Calculated properties

HISS gives the (001) surface of SrPtIn (P213) (3.5 Å film) a calculated band gap of 0.00 eV.
r²SCAN0 gives monoclinic Al<sub>4</sub>C<sub>3</sub> (C2/m) a calculated band gap of 3.12 eV. Measurements on Al4C3 (R-3m) find a band gap of 2.0 eV (approximate value).